Computed values

Task: estimate the GFN1-xTB (tight binding) result for 3C-SiC (F-43m).
Answer: total-energy difference E − E_R3m -10.70 meV per atom